Computed values

We ran r2SCAN+rVV10 with HSE06 band edges on a film of NaO(0001) on MgCl₂(0001) and found that its valence band offset of the film with respect to the substrate is 5.35 eV and its conduction band offset of the film with respect to the substrate is 2.32 eV.

We ran r2SCAN+rVV10 with HSE06 band edges on a film of MgTiO₃(011̄2) on TaON(100) and found that its valence band offset of the film with respect to the substrate is -1.72 eV and its conduction band offset of the film with respect to the substrate is 0.473 eV.

When a film of PtP₂(100) on Si(110), coincidence cell 2 is calculated with r2SCAN+rVV10 with HSE06 band edges, the valence band offset of the film with respect to the substrate is -0.308 eV and the conduction band offset of the film with respect to the substrate is 0.333 eV.

When P-4m2 Ga2AsP(100) [zincblende (110)] on P21/c Sr2B2O5(100), fit 3 is calculated with r2SCAN+rVV10 with HSE06 band edges, the valence band offset of the film with respect to the substrate is 1.89 eV and the conduction band offset of the film with respect to the substrate is -2.52 eV.

We ran r2SCAN+rVV10 with HSE06 band edges on P42/nmc ZrO2(100) on Ia-3 In2O3(110) and found that its valence band offset of the film with respect to the substrate is -0.0773 eV and its conduction band offset of the film with respect to the substrate is 3.01 eV.

We ran r2SCAN+rVV10 with HSE06 band edges on a film of SrZnO₂(100) on WSe₂(0001), coincidence cell 2 and found that its valence band offset of the film with respect to the substrate is 0.298 eV and its conduction band offset of the film with respect to the substrate is 2.74 eV.

We ran r2SCAN+rVV10 with HSE06 band edges on a film of BaWO₄(101) on TiO₂(101) (P4₂/mnm) and found that its valence band offset of the film with respect to the substrate is -1.01 eV and its conduction band offset of the film with respect to the substrate is 1.83 eV.

We ran r2SCAN+rVV10 with HSE06 band edges on a film of cubic CdS(110) on cubic ZrO₂(110) and found that its valence band offset of the film with respect to the substrate is 1.33 eV and its conduction band offset of the film with respect to the substrate is -1.56 eV.